Simulation summary

## Lu4Zr3TiO14 (space group R-3m)
DFT-HSE06 results
remark: doubtful: it includes the strain energy of another functional's geometry
energy of mixing from Lu2Ti2O7 and Lu2Zr2O7 in the Fd-3m structure: 2.611 meV/atom